Computed values

tiemannite (mercury selenide), under biaxial strain of -1% in the (111) plane | SCAN | strain energy: 1.536 meV per atom | mean biaxial stress (tension positive): -0.854 GPa
In3GaP2Sb2 (R3m), +3.6% biaxial strain in the (0001) plane | SevenNet-0 (machine-learned potential) | strain energy: 15.07 meV per atom | mean biaxial stress (tension positive): 2.146 GPa
chalcopyrite zinc germanium arsenide, under biaxial strain of +2.4% in the (110) plane | LDA | strain energy: 11.55 meV per atom | mean biaxial stress (tension positive): 3.480 GPa
Mg2Cd3S5 (Imm2), +2% biaxial strain in the (100) plane, other dimensions held | SevenNet-l3i5+D3(BJ) (machine-learned potential) | strain energy: 7.346 meV per atom | mean biaxial stress (tension positive): 2.361 GPa